First-principles data

compound, space group, theory, result
SmPtGa, Pnma, PBEsol with the coupling to phonons, Sommerfeld coefficient γ 5.92 mJ/(mol K²)
chalcopyrite MgSnAs2, I-42d, "HSE06 with spin-orbit coupling, on the junction's k-mesh", "computed band gap of the junction's crystal, with spin-orbit coupling 1.16 eV"